compound	symmetry	system	method	remark	defect formation energy [eV]
Zn4YMg8	C2/m	neutral V_Mg (site 2 of 4), vs. pure elements, 52 atoms/cell	HSE	doubtful: it includes the strain energy of another functional's geometry	1.09
Al3CoMg2	P63/mmc	neutral V_Al, vs. pure elements, 36 atoms/cell	MACE-MPA-0 (machine-learned potential)	-	1.04
MnAgBr3	C2/m	neutral V_Ag, vs. pure elements, 30 atoms/cell	LDA	doubtful: it includes the strain energy of another functional's geometry	0.21
GaLaSe2	Pmc21	neutral Ga_La, vs. pure elements, 32 atoms/cell	PET-OMAD-S (machine-learned potential)	-	4.35
TiPt4Se8Te2	P3m1	neutral Cu interstitial, 45-atom cell, from the pure elements	r²SCAN+D3(BJ)	-	0.48
BaBi4O6Cl2	I4/mmm	neutral O vacancy (next to 2 Bi), 26-atom cell, from the pure elements	vdW-DF2	doubtful: it includes the strain energy of another functional's geometry	2.05
La4SbP2Se	P2/m	neutral P_Sb, vs. pure elements, 32 atoms/cell	HSE	doubtful: it includes the strain energy of another functional's geometry	-0.59
SnTaK2O6	Fm-3m	neutral Sn_i, vs. pure elements, 30 atoms/cell	HSE	doubtful: it includes the strain energy of another functional's geometry	-1.97
KBrF4 (potassium tetrafluorobromate)	I4/mcm	neutral V_F, vs. pure elements, 24 atoms/cell	HSE	doubtful: it includes the strain energy of another functional's geometry	2.38
Ga4BaO7	C2/c	neutral V_O (site 2 of 4), vs. pure elements, 24 atoms/cell	r²SCAN	-	4.52
quadruple perovskite Cu3Fe4LaO12	-	neutral Cu_Fe, vs. pure elements, 40 atoms/cell	BEEF-vdW	doubtful: it includes the strain energy of another functional's geometry	2.04
InNi2FeC	P4/mmm	neutral V_In, vs. pure elements, 30 atoms/cell	PET-OMat-S (machine-learned potential)	not the ground state	1.74
ordered Sn0.5Si0.125Ge0.375	Pmm2	neutral V_Sn (site 4 of 4), vs. pure elements, 32 atoms/cell	SevenNet-0 (machine-learned potential)	-	0.22
SnGe7SeTe7	P1	neutral Se-on-Te antisite (site 6 of 7), 32-atom cell, from the pure elements	GGA-PBEsol	-	-0.21
SnGe3	I-42d	neutral Ge vacancy (next to 2 Ge and 2 Sn), 32-atom cell, Ge-rich	LDA	doubtful: it includes the strain energy of another functional's geometry	2.34
ordered Sn0.25Ge0.5Si0.25O2	Cmmm	neutral Sn_Ge, vs. pure elements, 24 atoms/cell	rSCAN	doubtful: it includes the strain energy of another functional's geometry	0.46
MoCu2Te4	I-4	neutral V_Te, vs. pure elements, 35 atoms/cell	LDA	doubtful: it includes the strain energy of another functional's geometry	2.88
AlAu3Pd	C2/m	neutral N_i, vs. pure elements, 30 atoms/cell	LDA	doubtful: it includes the strain energy of another functional's geometry	0.44
RbSnBi	P63mc	neutral Rb vacancy, 24-atom cell, from the pure elements	SevenNet-l3i5 (machine-learned potential)	-	1.01
Cd2HgZn3Se6	Cm	neutral Hg-on-Cd antisite (site 1 of 2), 36-atom cell, from the pure elements	PET-OMAD-S (machine-learned potential)	-	0.75
Cu4RhMg5	P4/mmm	neutral Mg_Cu (14-fold site), vs. pure elements, 40 atoms/cell	SevenNet-0 (machine-learned potential)	-	0.37
ZnCu2I4	P-42m	neutral Cu_Zn, vs. pure elements, 28 atoms/cell	HSE	doubtful: it includes the strain energy of another functional's geometry	1.68
Ga6Ta10C	P-31m	neutral V_Ta (site 2 of 3), vs. pure elements, 34 atoms/cell	r²SCAN+D3(BJ)	-	1.95
ordered CdS0.5Se0.5	I212121	neutral V_S (site 1 of 2), vs. pure elements, 32 atoms/cell	r²SCAN	-	3.11
LaY2Pd9	P4/mmm	neutral N interstitial, 24-atom cell, from the pure elements	GGA-PBEsol	-	1.31
TlNaFr2Cl6	Fm-3m	neutral Na_Tl, vs. pure elements, 40 atoms/cell	vdW-DF-cx	doubtful: it includes the strain energy of another functional's geometry	1.45
SnAuAg	F-43m	neutral V_Ag, vs. pure elements, 24 atoms/cell	AM05	doubtful: it includes the strain energy of another functional's geometry	0.74
ordered Cd0.375Zn0.625Te	Pmm2	neutral Cd_Zn (site 1 of 4), vs. pure elements, 32 atoms/cell	HSE	doubtful: it includes the strain energy of another functional's geometry	0.11
ZrSn3SSe7	P1	neutral Se-on-Sn antisite (site 1 of 3), 24-atom cell, from the pure elements	HSE06+D3(BJ)	doubtful: it includes the strain energy of another functional's geometry	2.21
CoLaGeN	P4/nmm	neutral O_i, vs. pure elements, 32 atoms/cell	HSE	doubtful: it includes the strain energy of another functional's geometry	-1.77
TiSi3C4	Amm2	neutral Li_i, vs. pure elements, 64 atoms/cell	HSE	doubtful: it includes the strain energy of another functional's geometry	1.20
In4Ag5Au3	P3m1	neutral V_Ag (next to 9 Ag and 3 In), vs. pure elements, 48 atoms/cell	r²SCAN	-	0.58